Formula & Symmetry & Case & Theory & Remark & Result \\
\hline
monoclinic Cd$_{2}$ZnTe$_{3}$ & Cc, #9 & - & HSE06 & - & shortest distance between two atoms 2.668 Å \\
monoclinic Hf$_{4}$SiC$_{2}$ & P2$_{1}$/m, #11 & neutral Si vacancy, 28-atom host supercell, chemical potentials taken from the elemental phases & MACE-MPA-0 (machine-learned potential) & - & formation energy 2.21 eV \\
Ge2As2Te5 & P-3m1 & Lu substituting for Te (next to 3 As), 5% Lu & r2SCAN+rVV10 & - & lattice constant a 4.095 Å; lattice constant c 16.90 Å; mean distance from the doped site to its 3 nearest neighbours 2.975 Å; change in volume per atom -0.589 % \\
rhombohedral SrHfP$_{2}$ & R3m, #160 & neutral Li at an interstitial site, 28 atoms per supercell & r2SCAN & - & largest shift of a host atom 0.151 Å \\
La2Se2HF & P-6m2 & neutral La vacancy (next to 3 F), 24-atom cell & r2SCAN+D3(BJ) & doubtful: the moment doesn't fit the electron count, so bands are partly filled on this k-mesh & net spin moment of the cell 0.724 μB; largest spin moment on one atom 0.090 μB \\
orthorhombic CoNi$_{3}$Si$_{8}$ & Cmmm, #65 & neutral Ni vacancy (site 2 of 2), 24-atom host supercell, chemical potentials taken from the elemental phases & LDA & doubtful: it includes the strain energy of another functional's geometry & formation energy 2.64 eV \\
tetragonal LaY$_{5}$Al$_{4}$ & P4/mmm, #123 & - & PBEsol & - & volume 24.7 Å³/atom \\
ZrTi6Sn4 & R-3m & neutral Sn vacancy (10-fold site), 33-atom cell & HISS & - & density of states within about 0.4 eV of the Fermi level 0.626 states/eV per atom \\
trigonal NiAgCu$_{2}$Al$_{6}$ (11-20) & P3m1, #156 & 8.3 Å slab & LDA & - & work function 4.59 eV \\
Si11Ge & C2 & - & LDA & - & electron effective mass 0.21 m_e \\
V5Cr & Cmmm & (100) surface, 10.4 Å film & r2SCAN & - & mean distance to the nearest neighbour 2.443 Å; distance between the film's outermost nuclei 7.990 Å; shortest distance between two atoms 2.342 Å \\
Rb2TeBr4I2 & I4/m & neutral Te-on-I antisite, 36-atom cell & r2SCAN+rVV10 & - & calculated widest gap near the Fermi level 1.591 eV; calculated gap between filled and empty levels 0.000 eV \\
monoclinic TaNi$_{5}$ (100) & C2/m, #12 & 7.6 Å slab & r2SCAN & - & surface energy 2.62 J/m2 \\
monoclinic MgTi$_{5}$Ni$_{6}$ & C2/m, #12 & Sc atom occupying a Ti lattice site (site 2 of 3), 1 of 10 replaced & rVV10 & - & density of states within about 0.4 eV of the Fermi level 1.019 states/eV per atom \\
BaThP2O8 & C2/c & neutral Th-on-Ba antisite, 48-atom cell, from the pure elements & r2SCAN+D3(BJ)-ATM & - & formation energy 5.17 eV \\
CsCl2 & I4/mmm & - & HSE12s & - & calculated smallest direct gap 4.238 eV \\
monoclinic Fe$_{5}$Rh & C2/m, #12 & - & r2SCAN & - & formation energy -0.11 eV/atom \\
cubic MgFe$_{2}$ & Fd-3m, #227 & - & HSE06 & - & density of states within about 0.4 eV of the Fermi level 0.476 states/eV per atom; spin polarisation near the Fermi level -45.37 %; largest spin moment on one atom 2.807 μB \\
triclinic Rh$_{4}$MnNiSe$_{12}$ & P-1, #2 & - & HLE17 & doubtful & magnetic moment 0.11 μB/atom \\
rhombohedral Y$_{2}$TeS (11-20) & R3m, #160 & 4.0 Å slab & PBEsol & - & work function 3.48 eV \\
orthorhombic Ga$_{5}$PSb$_{4}$ & Imm2, #44 & - & HSE06 & - & calculated smallest direct gap 0.684 eV \\
orthorhombic IrCo$_{3}$Si$_{2}$ & Pmc2$_{1}$, #26 & neutral O at an interstitial site, 24-atom host supercell, chemical potentials taken from the elemental phases & PBEsol & - & formation energy 2.06 eV \\
BaRuCoO5 & C2/c & (110) surface, 10.4 Å film & WC & doubtful & magnetic moment 0.25 μB/atom \\
CaZn3Ge2 & C2/m & (100) surface, 21.5 Å film & vdW-DF3-opt2 & - & density of states within about 0.2 eV of the Fermi level 0.275 states/eV per atom \\